ordered AlSe0.5S0.5, ultrathin sheet; DFT (r2SCAN); computed minimum direct band gap: 3.028 eV
potassium iron arsenide KFe2As2 in I4/mmm; DFT (PBEsol); electronic DOS in a window of about ±0.2 eV centered on the Fermi energy: 0.874 states/eV per atom; degree of spin polarisation around EF: -65.53 %; largest local magnetic moment (spin contribution): 0.987 μB